Calculated properties

We ran HSE06 on r2SCAN geometries on the nearest metal to an H on metal at interstitial H (charge -1) in amorphous 1:1:4 indium-gallium-zinc oxide (remark: such values missed their lab check; a learned potential made the glass; some sites include a lasting rearrangement of the glass; most sites probably have a lower form) and found that its maximum absolute ⁷¹Ga quadrupolar coupling constant C_Q among 4 sites where that atom is Ga is 29.6 MHz and its standard deviation (1σ) of the magnitude of the ⁷¹Ga quadrupolar coupling constant C_Q over 4 sites where that atom is Ga is 3.8 MHz.
We ran LAK on r2SCAN geometries on a metal with a share of the trapped electrons at an O vacancy holding one H (charge -1; with two electrons trapped on metals) in amorphous 4:1:1 indium-gallium-zinc oxide (remark: such values missed their lab check; a learned potential made the glass; some sites may ionize in a larger cell; some sites aren't minima in HSE06; some sites include a lasting rearrangement of the glass; most sites are probably less stable than at charge +1) and found that its mean absolute ⁷¹Ga quadrupolar coupling constant C_Q over 4 sites where that atom is Ga is 17.1 MHz, its minimum magnitude of C_Q(⁷¹Ga) over 4 such Ga sites is 9.7 MHz, its maximum absolute ⁷¹Ga quadrupolar coupling constant C_Q among 4 sites where that atom is Ga is 27.0 MHz and its standard deviation (1σ) of the magnitude of the ⁷¹Ga quadrupolar coupling constant C_Q over 4 sites where that atom is Ga is 8.6 MHz.
When the metal atom (of those within 4 Å) whose 1s level changes most at interstitial H (charge +1) in amorphous 1:4:1 indium-gallium-zinc oxide is calculated with LAK on r2SCAN geometries (remark: such values missed their lab check; a learned potential made the glass; some sites include a lasting rearrangement of the glass), the mean absolute ⁷¹Ga quadrupolar coupling constant C_Q over 7 sites where that atom is Ga is 19.0 MHz, the minimum magnitude of C_Q(⁷¹Ga) over 7 such Ga sites is 10.6 MHz, the maximum absolute ⁷¹Ga quadrupolar coupling constant C_Q among 7 sites where that atom is Ga is 26.6 MHz and the standard deviation (1σ) of the magnitude of the ⁷¹Ga quadrupolar coupling constant C_Q over 7 sites where that atom is Ga is 5.2 MHz.
We ran HSE06 on r2SCAN geometries on a metal with a share of the trapped electrons at interstitial H (charge -1; with two electrons trapped on metals) in amorphous 4:2:3 indium-gallium-zinc oxide (remark: such values missed their lab check; a learned potential made the glass; some sites include a lasting rearrangement of the glass; most sites are probably less stable than at charge +1) and found that its mean absolute ⁷¹Ga quadrupolar coupling constant C_Q over 4 sites where that atom is Ga is 18.8 MHz, its minimum magnitude of C_Q(⁷¹Ga) over 4 such Ga sites is 7.6 MHz, its maximum absolute ⁷¹Ga quadrupolar coupling constant C_Q among 4 sites where that atom is Ga is 29.6 MHz and its standard deviation (1σ) of the magnitude of the ⁷¹Ga quadrupolar coupling constant C_Q over 4 sites where that atom is Ga is 9.1 MHz.
We ran HSE06 on r2SCAN geometries on the metal atom (of those within 4 Å) whose 1s level changes most at an O vacancy (charge +2) in amorphous Ga-Zn oxide (Ga:Zn = 5:1) (remark: such values missed their lab check; a learned potential made the glass; some sites include a lasting rearrangement of the glass) and found that its mean absolute ⁷¹Ga quadrupolar coupling constant C_Q over 7 sites where that atom is Ga is 33.2 MHz, its minimum magnitude of C_Q(⁷¹Ga) over 7 such Ga sites is 21.5 MHz, its maximum absolute ⁷¹Ga quadrupolar coupling constant C_Q among 7 sites where that atom is Ga is 61.6 MHz and its standard deviation (1σ) of the magnitude of the ⁷¹Ga quadrupolar coupling constant C_Q over 7 sites where that atom is Ga is 14.4 MHz.
We ran LAK on r2SCAN geometries on the metal atom (of those within 4 Å) whose 1s level changes most at an O vacancy (charge +2) in amorphous form of Ga2O3 (remark: such values missed their lab check; a learned potential made the glass; some sites aren't minima in HSE06; some sites include a lasting rearrangement of the glass) and found that its mean absolute ⁷¹Ga quadrupolar coupling constant C_Q over 16 sites where that atom is Ga is 27.6 MHz, its minimum magnitude of C_Q(⁷¹Ga) over 16 such Ga sites is 9.6 MHz, its maximum absolute ⁷¹Ga quadrupolar coupling constant C_Q among 16 sites where that atom is Ga is 53.4 MHz, its standard deviation (1σ) of the magnitude of the ⁷¹Ga quadrupolar coupling constant C_Q over 16 sites where that atom is Ga is 13.1 MHz, its size of the quadrupole coupling C_Q of ⁷¹Ga (mean over the 12 sites where it's bonded to 4 O) is 30.4 MHz and its size of the quadrupole coupling C_Q of ⁷¹Ga (mean over the 3 sites where it's bonded to 5 O) is 17.0 MHz.
When the nearest metal to an H on metal at interstitial H (charge -1) in amorphous 1:1:2 indium-gallium-zinc oxide is calculated with LAK on r2SCAN geometries (remark: such values missed their lab check; a learned potential made the glass; some sites include a lasting rearrangement of the glass; most sites probably have a lower form), the mean absolute ⁷¹Ga quadrupolar coupling constant C_Q over 5 sites where that atom is Ga is 17.0 MHz, the minimum magnitude of C_Q(⁷¹Ga) over 5 such Ga sites is 16.0 MHz, the maximum absolute ⁷¹Ga quadrupolar coupling constant C_Q among 5 sites where that atom is Ga is 19.6 MHz and the standard deviation (1σ) of the magnitude of the ⁷¹Ga quadrupolar coupling constant C_Q over 5 sites where that atom is Ga is 1.5 MHz.
When the nearest metal to an H on metal at interstitial H (charge -1) in amorphous InGaZnO4 of low density (5.24 g/cm³) is calculated with HSE06 on r2SCAN geometries (remark: such values missed their lab check; a learned potential made the glass; most sites probably have a lower form), the mean absolute ⁷¹Ga quadrupolar coupling constant C_Q over 10 sites where that atom is Ga is 26.4 MHz, the minimum magnitude of C_Q(⁷¹Ga) over 10 such Ga sites is 7.7 MHz, the maximum absolute ⁷¹Ga quadrupolar coupling constant C_Q among 10 sites where that atom is Ga is 47.8 MHz, the standard deviation (1σ) of the magnitude of the ⁷¹Ga quadrupolar coupling constant C_Q over 10 sites where that atom is Ga is 12.6 MHz, the size of the quadrupole coupling C_Q of ⁷¹Ga (mean over the 5 sites where it's bonded to 3 O and 1 H) is 27.9 MHz and the size of the quadrupole coupling C_Q of ⁷¹Ga (mean over the 5 sites where it's bonded to 4 O and 1 H) is 24.9 MHz.
We ran LAK on r2SCAN geometries on the nearest metal to an H on metal at an O vacancy holding one H (charge -1; with two electrons trapped on metals) in amorphous 1:3:6 indium-gallium-zinc oxide (remark: such values missed their lab check; a learned potential made the glass; some sites may ionize in a larger cell; most sites are probably less stable than at charge +1) and found that its mean absolute ⁷¹Ga quadrupolar coupling constant C_Q over 6 sites where that atom is Ga is 23.4 MHz, its minimum magnitude of C_Q(⁷¹Ga) over 6 such Ga sites is 18.0 MHz, its maximum absolute ⁷¹Ga quadrupolar coupling constant C_Q among 6 sites where that atom is Ga is 27.8 MHz and its standard deviation (1σ) of the magnitude of the ⁷¹Ga quadrupolar coupling constant C_Q over 6 sites where that atom is Ga is 4.0 MHz.
When the nearest metal to an H on metal at an O vacancy holding one H (charge -1; with two electrons trapped on metals) in amorphous 1:2:1 indium-gallium-zinc oxide is calculated with LAK on r2SCAN geometries (remark: such values missed their lab check; a learned potential made the glass; some sites may ionize in a larger cell; some sites aren't minima in HSE06; some sites include a lasting rearrangement of the glass; most sites are probably less stable than at charge +1), the mean absolute ⁷¹Ga quadrupolar coupling constant C_Q over 8 sites where that atom is Ga is 22.5 MHz, the minimum magnitude of C_Q(⁷¹Ga) over 8 such Ga sites is 9.7 MHz, the maximum absolute ⁷¹Ga quadrupolar coupling constant C_Q among 8 sites where that atom is Ga is 34.2 MHz and the standard deviation (1σ) of the magnitude of the ⁷¹Ga quadrupolar coupling constant C_Q over 8 sites where that atom is Ga is 7.7 MHz.
We ran HSE06 on r2SCAN geometries on a metal with a share of the trapped electrons at an O vacancy (charge 0) in amorphous 3:1:1 indium-gallium-zinc oxide (remark: such values missed their lab check; a learned potential made the glass; some sites may ionize in a larger cell) and found that its mean absolute ⁷¹Ga quadrupolar coupling constant C_Q over 6 sites where that atom is Ga is 17.8 MHz, its minimum magnitude of C_Q(⁷¹Ga) over 6 such Ga sites is 12.0 MHz, its maximum absolute ⁷¹Ga quadrupolar coupling constant C_Q among 6 sites where that atom is Ga is 28.2 MHz and its standard deviation (1σ) of the magnitude of the ⁷¹Ga quadrupolar coupling constant C_Q over 6 sites where that atom is Ga is 5.6 MHz.
We ran r²SCAN on a metal with a share of the trapped electrons at an O vacancy holding one H (charge -1; with two electrons trapped on metals) in amorphous InGaO_x (In/Ga = 3/1) (remark: such values missed their lab check; a learned potential made the glass; most sites may ionize in a larger cell; most sites are probably less stable than at charge +1) and found that its mean absolute ⁷¹Ga quadrupolar coupling constant C_Q over 6 sites where that atom is Ga is 25.0 MHz, its minimum magnitude of C_Q(⁷¹Ga) over 6 such Ga sites is 14.0 MHz, its maximum absolute ⁷¹Ga quadrupolar coupling constant C_Q among 6 sites where that atom is Ga is 35.8 MHz and its standard deviation (1σ) of the magnitude of the ⁷¹Ga quadrupolar coupling constant C_Q over 6 sites where that atom is Ga is 7.9 MHz.
We ran r²SCAN on a metal with a share of the trapped electrons at an O vacancy (charge 0) in amorphous 5:1:3 indium-gallium-zinc oxide (remark: such values missed their lab check; a learned potential made the glass) and found that its mean absolute ⁷¹Ga quadrupolar coupling constant C_Q over 4 sites where that atom is Ga is 17.7 MHz, its minimum magnitude of C_Q(⁷¹Ga) over 4 such Ga sites is 12.3 MHz, its maximum absolute ⁷¹Ga quadrupolar coupling constant C_Q among 4 sites where that atom is Ga is 26.4 MHz and its standard deviation (1σ) of the magnitude of the ⁷¹Ga quadrupolar coupling constant C_Q over 4 sites where that atom is Ga is 6.3 MHz.
We ran LAK on r2SCAN geometries on a metal with a share of the trapped electrons at an O vacancy (charge 0) in amorphous 5:1:6 indium-gallium-zinc oxide (remark: such values missed their lab check; a learned potential made the glass; some sites may ionize in a larger cell; some sites include a lasting rearrangement of the glass) and found that its mean absolute ⁷¹Ga quadrupolar coupling constant C_Q over 6 sites where that atom is Ga is 15.3 MHz, its minimum magnitude of C_Q(⁷¹Ga) over 6 such Ga sites is 9.6 MHz, its maximum absolute ⁷¹Ga quadrupolar coupling constant C_Q among 6 sites where that atom is Ga is 23.1 MHz and its standard deviation (1σ) of the magnitude of the ⁷¹Ga quadrupolar coupling constant C_Q over 6 sites where that atom is Ga is 4.6 MHz.
When a metal with a share of the trapped electrons at an O vacancy holding one H (charge -1; with two electrons trapped on metals) in amorphous InGaO_x (In/Ga = 1/1) is calculated with HSE06 on r2SCAN geometries (remark: such values missed their lab check; a learned potential made the glass; some sites may ionize in a larger cell; most sites are probably less stable than at charge +1), the mean absolute ⁷¹Ga quadrupolar coupling constant C_Q over 4 sites where that atom is Ga is 28.2 MHz, the minimum magnitude of C_Q(⁷¹Ga) over 4 such Ga sites is 12.7 MHz, the maximum absolute ⁷¹Ga quadrupolar coupling constant C_Q among 4 sites where that atom is Ga is 54.1 MHz and the standard deviation (1σ) of the magnitude of the ⁷¹Ga quadrupolar coupling constant C_Q over 4 sites where that atom is Ga is 18.4 MHz.
We ran LAK on r2SCAN geometries on the nearest metal to an H on metal at an O vacancy holding one H (charge -1; with two electrons trapped on metals) in amorphous 2:3:1 indium-gallium-zinc oxide (remark: such values missed their lab check; a learned potential made the glass; most sites may ionize in a larger cell; some sites include a lasting rearrangement of the glass; most sites are probably less stable than at charge +1) and found that its mean absolute ⁷¹Ga quadrupolar coupling constant C_Q over 6 sites where that atom is Ga is 20.8 MHz, its minimum magnitude of C_Q(⁷¹Ga) over 6 such Ga sites is 14.3 MHz, its maximum absolute ⁷¹Ga quadrupolar coupling constant C_Q among 6 sites where that atom is Ga is 37.7 MHz and its standard deviation (1σ) of the magnitude of the ⁷¹Ga quadrupolar coupling constant C_Q over 6 sites where that atom is Ga is 9.0 MHz.
When the nearest metal to an H on metal at an O vacancy holding two H (charge 0) in amorphous 2:1:1 indium-gallium-zinc oxide is calculated with r²SCAN (remark: such values missed their lab check; a learned potential made the glass; some sites include a lasting rearrangement of the glass), the mean absolute ⁷¹Ga quadrupolar coupling constant C_Q over 4 sites where that atom is Ga is 24.0 MHz, the minimum magnitude of C_Q(⁷¹Ga) over 4 such Ga sites is 20.7 MHz, the maximum absolute ⁷¹Ga quadrupolar coupling constant C_Q among 4 sites where that atom is Ga is 32.1 MHz and the standard deviation (1σ) of the magnitude of the ⁷¹Ga quadrupolar coupling constant C_Q over 4 sites where that atom is Ga is 5.4 MHz.
When the nearest metal to an H on metal at an O vacancy holding two H (charge 0) in amorphous In-Ga oxide (In:Ga = 1:5) is calculated with LAK on r2SCAN geometries (remark: such values missed their lab check; a learned potential made the glass), the mean absolute ⁷¹Ga quadrupolar coupling constant C_Q over 4 sites where that atom is Ga is 25.9 MHz, the minimum magnitude of C_Q(⁷¹Ga) over 4 such Ga sites is 13.6 MHz, the maximum absolute ⁷¹Ga quadrupolar coupling constant C_Q among 4 sites where that atom is Ga is 34.3 MHz and the standard deviation (1σ) of the magnitude of the ⁷¹Ga quadrupolar coupling constant C_Q over 4 sites where that atom is Ga is 8.8 MHz.